Simulation summary

AgHgNb2Ti4 in No. 47 by r2SCAN+rVV10 → bulk modulus B 145 GPa
ordered Rb0.5K0.5Pd2 in No. 216 by r2SCAN meta-GGA → net magnetization 0.00 μB per atom